[r²SCAN + spin-orbit coupling] As4Si2Sr3 (space group No. 15) (remark: The undoped crystal's own electrons and holes change the coefficient by 10 μV/K or more up to 10¹⁸ per cm³ at 900 K, and the second set's often at heavier doping and lower temperature too. Those values hang on the gap, and on giving electrons and holes the same relaxation time. r2SCAN usually makes a gap too narrow. HSE06 gives these bands a gap of 1.47 eV): thermopower of the undoped material at 600 K assuming DOS-proportional scattering = -749 μV K⁻¹, thermopower of the undoped material at 900 K assuming DOS-proportional scattering = -575 μV K⁻¹
[HSE06 + spin-orbit coupling] lithiowodginite (LiO8Ta3), holes in the valence band: Seebeck coefficient (1e+18 cm⁻³ doping, 600 K) = 728 μV K⁻¹, Seebeck coefficient (1e+19 cm⁻³ doping, 600 K) = 530 μV K⁻¹, Seebeck coefficient (1e+20 cm⁻³ doping, 600 K) = 334 μV K⁻¹, Seebeck coefficient (1e+21 cm⁻³ doping, 600 K) = 156 μV K⁻¹
[HSE06 + spin-orbit coupling] LuS2Tl (space group No. 166), conduction electrons: Seebeck coefficient (1e+18 cm⁻³ doping, 900 K) = -697 μV K⁻¹, Seebeck coefficient (1e+19 cm⁻³ doping, 900 K) = -499 μV K⁻¹, Seebeck coefficient (1e+20 cm⁻³ doping, 900 K) = -303 μV K⁻¹, Seebeck coefficient (1e+21 cm⁻³ doping, 900 K) = -126 μV K⁻¹
[HSE06 + spin-orbit coupling] BaCuSe2TeY (space group No. 63), conduction electrons: Seebeck coefficient (1e+18 cm⁻³ doping, 900 K) = -575 μV K⁻¹, Seebeck coefficient (1e+19 cm⁻³ doping, 900 K) = -378 μV K⁻¹, Seebeck coefficient (1e+20 cm⁻³ doping, 900 K) = -189 μV K⁻¹, Seebeck coefficient (1e+21 cm⁻³ doping, 900 K) = -58 μV K⁻¹
[DFT (r2SCAN)] Cu3Si (space group No. 139): TCR at 300 K = 0.38 % per K, 77 K resistivity = 0.75 micro-ohm cm, 8 nm wire resistivity at 300 K along the best of three axes = 16 micro-ohm cm, current-weighted MFP at 300 K = 16 nm, Drude scattering time τ at 300 K = 16 fs, electronic part of the thermal conductivity at 300 K derived from the electrical resistivity via the W–F law = 130 W m⁻¹ K⁻¹
[r²SCAN+rVV10] PbCl2-type Cl2Sn: specific heat at constant volume at 298 K = 0.381 kJ/(kg K)
[DFT (r2SCAN)] CdCu2GeSe4 (space group No. 31): mean atomic volume = 23 Å³ per atom
[hybrid DFT (HSE06)] Al10Si2O19 (space group Pm): ε_inf = 2.60, real part of the refractive index = 1.61, n_max − n_min = 0.035, normal-incidence reflectance below the band gap = 0.055, clamped-ion polarisability = 28.6 Å³ per formula unit
[r²SCAN+rVV10] BiSb3Te6 (space group No. 160): rms displacement of Bi along c at 298 K = 0.141 Å, u_rms,⊥c(Bi, 298 K) = 0.108 Å, rms displacement of Sb along c at 298 K = 0.145 Å, u_rms,⊥c(Sb, 298 K) = 0.112 Å, rms displacement of Te along c at 298 K = 0.119 Å, u_rms,⊥c(Te, 298 K) = 0.102 Å
[PBEsol + spin-orbit coupling] tetradymite-type Hf2PTe2: electrical resistivity at 300 K = 38 micro-ohm cm
[DFT (r2SCAN)] rock-salt CZr (space group No. 225): T_c (μ* = 0.10) = 0.00 K, T_c (μ* = 0.16) = 0.00 K
[r²SCAN + spin-orbit coupling] CN2Na2 (space group No. 12), conduction electrons: maximum S²σ/τ at 300 K = 3.6 ×10¹⁰ W/(m K² s), maximum S²σ/τ at 600 K = 10 ×10¹⁰ W/(m K² s), maximum S²σ/τ at 900 K = 18 ×10¹⁰ W/(m K² s)